OFR2 gives La2Pt3ZnSn4 (No. 115) (-1.5% biaxial strain in the (001) plane) a calculated band gap Eg of 0.00 eV.
DFT-r2SCAN predicts that Ti3VCr2N2 (No. 164) (remark: doubtful) has a calculated band gap Eg of 0.00 eV.
AM05 gives ordered In0.5Al0.5As0.75Sb0.25 (No. 42) a calculated band gap Eg of 0.49 eV.
DFT-HSE06 predicts that Mn7Fe2O6 (No. 12) (on the lattice of Mn7Ga2O6) has a calculated band gap Eg of 0.00 eV.
As measured, Ga0.5In0.5P (alloy, F-43m) has a band gap of 1.98 eV. DFT-r2SCAN predicts that InGaP2 (P3m1) has a calculated band gap Eg of 0.86 eV.
r2SCAN+rVV10 gives VSSe (P63mc) (remark: not the ground state; doubtful) a calculated band gap Eg of 0.00 eV.
ωB97X predicts that Pb3S2Te (P63mc) has a calculated band gap Eg of 5.31 eV.
DFT-HSE06 predicts that Cs2NaP (No. 194) (on the lattice of Rb2NaP) has a calculated band gap Eg of 1.33 eV.
HSE12 gives C6H9N3S2 (No. 4) (+1.2% biaxial strain in the (001) plane) a calculated band gap Eg of 3.23 eV.
DFT-HSE06 gives SrZnBiF (No. 129) (+1% biaxial strain in the (001) plane) a calculated band gap Eg of 0.40 eV.
HSEsol predicts that ordered Cr3Sn0.5Si0.5 (No. 143) has a calculated band gap Eg of 0.00 eV.
AM05 gives CsRbCaH4 (No. 63) a calculated band gap Eg of 3.04 eV.
mBEEF gives ordered YIn0.75Ga0.25O3 (No. 2) a calculated band gap Eg of 3.57 eV.
SCAN predicts that Lu2CN2O2 (No. 194) (on the lattice of In2CN2O2) has a calculated band gap Eg of 4.35 eV.
PBEsol+DMFT predicts that CaCoNiSi2 (No. 119) has a calculated band gap Eg of 0.00 eV.
HSEsol gives Ta4Ru2NiPdSn4 (No. 82) a calculated band gap Eg of 0.85 eV.
PBEsol+SOC predicts that LaCu3Al2 (No. 191) (on the lattice of LaAg3Al2) has a calculated band gap Eg of 0.00 eV.
r2SCAN+rVV10 gives Zr2V2PtSe10 (No. 156) (on the lattice of Zr2Sn2PtSe10) a calculated band gap Eg of 0.00 eV.
DFT-HSE06 gives TaNbSe5 (No. 6) a calculated band gap Eg of 0.00 eV.
When unstrained SiO2 (amorphous, fused silica) is measured, the band gap is 9.0 eV (298 K). DD-PBE0 gives SiO2 (Ia-3d) (-1.5% biaxial strain in the (111) plane) a calculated band gap Eg of 10.62 eV.
DFT-r2SCAN predicts that Fe13Sn3 (No. 221) has a calculated band gap Eg of 0.00 eV.
PBE0 gives CuAuAl2Se4 (No. 82) (at 2 GPa) a calculated band gap Eg of 2.53 eV.
DFT-PBEsol predicts that Y6As2SbBi3 (No. 12) (at 4 GPa) has a calculated band gap Eg of 0.00 eV.
PBEsol+DMFT predicts that Hg2WMoN4 (P-6m2) has a calculated band gap Eg of 0.00 eV.